First-principles data

At the r²SCAN level, AlIn$_{3}$P$_{2}$Sb$_{2}$ (P3m1) ((10$\bar{1}$0) in-plane biaxial strain of -1%) shows a length of lattice vector c of 14.17 Å, a theoretical density of 4.933 g cm⁻³, an average nearest-neighbor distance of 2.579 Å, a minimum first-shell coordination distance d$_{min}$ of In of 2.550 Å, a distance from In to its farthest first-shell neighbor of 2.816 Å and a strain perpendicular to the (10$\bar{1}$0) plane of 0.856 %.

According to rVV10, C$_{7}$H$_{5}$Br$_{2}$NO$_{2}$ (P$\bar{1}$) (-1% [001] uniaxial strain) has a hole effective mass m$_{h}$* harmonically averaged over directions of 2.911 m_0, a total energy per atom referenced to zero strain of 0.027 meV per atom and an axial stress under uniaxial loading (tensile positive) of -0.058 GPa.

According to mBEEF, Al$_{4}$RhCu (Cmmm) has a D(E) averaged from about 0.2 eV below to about 0.2 eV above E$_{F}$ of 0.116 states/eV per atom.

According to PET-MAD-S 1.6 (machine-learned potential), MoAs$_{2}$ (C2/m) ((010) in-plane biaxial strain of +1%) has a total energy per atom referenced to zero strain of 2.738 meV per atom and an average in-plane stress (tensile positive) of 2.408 GPa.